DFT (PBEsol) gives the (10-10) surface of CsVMo2O8 (space group P-3m1) (4.9 Å film) a calculated bandgap of 0.5 eV.
HSEsol predicts that the (100) surface of orthorhombic MgZn4S4Se (space group #44) (5.8 Å film) has a calculated bandgap of 3.1 eV.
HISS predicts that the (100) surface of YGeS (space group I4/mmm) (7.5 Å film) has a calculated bandgap of 0.0 eV.
HSE06 hybrid DFT predicts that monoclinic FeCoNi3Pt3 (space group #12) has a calculated bandgap of 0.0 eV.
HSE06 hybrid DFT predicts that the (001) surface of layered perovskite potassium tetrafluoronickelate(II) (19.4 Å film) (remark: not the ground state) has a calculated bandgap of 5.4 eV.
r2SCAN meta-GGA gives the (100) surface of UPd2Ge2 (space group I4/mmm) (8.2 Å film) (remark: not the ground state) a calculated bandgap of 0.0 eV.
HSE06 hybrid DFT predicts that Sn6Te3SeS4 (space group P1) has a calculated bandgap of 0.0 eV.
AM05 gives the (110) surface of orthorhombic ordered ZrIn0.5Al0.5 (space group #47) (10.0 Å film) a calculated bandgap of 0.0 eV.
r2SCAN+SOC gives the (10-10) surface of hexagonal Y2IrGa3 (space group #194) (14.1 Å film) a calculated bandgap of 0.0 eV.
HSE06 hybrid DFT gives the (10-10) surface of hexagonal Ta2CoAl3 (space group #194) (8.8 Å film) a calculated bandgap of 0.0 eV.
HSEsol predicts that the (100) surface of orthorhombic Au3Al2 (space group #62) (17.9 Å film) has a calculated bandgap of 0.0 eV.
DFT (PBEsol) predicts that orthorhombic NbSn2 (space group #70) has a calculated bandgap of 0.0 eV. When it is measured, the band gap is 0 eV (a metal, no gap).
TASK gives monoclinic Sc3TeSe (space group #11) a calculated bandgap of 0.0 eV.
HSE12s predicts that monoclinic Pb3S2Se (space group #11) has a calculated bandgap of 0.8 eV.
HSE03 predicts that Li2BaAs2 (space group I4/mmm) has a calculated bandgap of 0.5 eV.
HSE06 hybrid DFT predicts that the (11-20) surface of InAlPSb (space group P3m1) (4.2 Å film) has a calculated bandgap of 2.3 eV.